DFT results

clean Ge(111)-2×2 with adatoms, neutral In atom on Ge's site, 1.66 nm² cell by r²SCAN+rVV10 → mean length of the In atom's bonds to the host (in an adatom's place) 2.84 Å, mean length of the In atom's bonds to the host (in the top atomic layer (a site that bears an adatom)) 2.71 Å, average In bond length to host neighbours at a threefold surface-layer site 2.60 Å, average bond distance ⟨r⟩ to the surrounding host atoms for In in the second atomic plane 2.62 Å, average In–host bond length for In in the third atomic layer 2.60 Å, mean bond length ⟨d(In–host)⟩ for In at a site in the 6th atomic layer 2.56 Å